Calculations on a neutral La interstitial in La3Ir4P4 (Immm) (33-atom cell, from the pure elements) with HSE06 (remark: doubtful: it includes the strain energy of another functional's geometry) yield an E_form of 4.30 eV.
With r²SCAN, we obtain for the Va_C^× defect in Ti2CGe MAX phase (P63/mmc) (32 atoms/cell) a near-Fermi-level density of states (DOS, window half-width ≈ 0.4 eV) of 0.483 states/eV per atom.
Calculations on a (010) film of La6Ag5Al (t_film ≈ 8 Å, surface ∥ parent {110}_cubic, outermost Ag → Au) with PBEsol+D3(BJ) yield an electron work function of 3.00 eV.
Calculations on hexagonal Zr2ZnN (P63/mmc) with r²SCAN yield a near-Fermi-level density of states (DOS, window half-width ≈ 0.4 eV) of 0.454 states/eV per atom.
With BEEF-vdW, we obtain for cubic MnCo2Al (1 1 0) (Fm-3m) (d_slab = 8.0 Å) an electron work function of 4.88 eV.
With r²SCAN, we obtain for D019 Fe3Ga (10-10) (d_slab = 13.2 Å) a near-Fermi-level density of states (DOS, window half-width ≈ 0.2 eV) of 0.618 states/eV per atom, a spin polarization P close to the Fermi level of -38.38 % and a largest atomic spin magnetic moment of 2.752 μB.
Calculations on tetragonal ZrTi6N7 (I4/mmm) with HSE12s yield a near-Fermi-level density of states (DOS, window half-width ≈ 0.4 eV) of 0.338 states/eV per atom.
With PBEsol, we obtain for tetragonal Hf4Ru3Ir (1 0 0) (I4/mmm) (d_slab = 4.6 Å) a surface energy γ of 2.16 J m⁻².
Calculations on hexagonal MgLa3AlS7 (P63) with r²SCAN yield a formation energy from the elements of -2.18 eV per atom.
With MACE-MPA-0 (machine-learned potential), we obtain for trigonal Co2PdNi (P3m1) a C44 of 54.61 GPa and a ν (Hill average) of 0.330.
Calculations on orthorhombic ordered Mg0.4Zn0.6S (1 0 0) (Imm2) (d_slab = 7.7 Å) with r²SCAN yield an electron affinity (EA) of 3.07 eV.
Calculations on a sheet of monoclinic Hf2ZrS2Se4 (C2/m) (2L) with r2SCAN+D3(BJ) yield a cleavage energy of 0.35 J m⁻².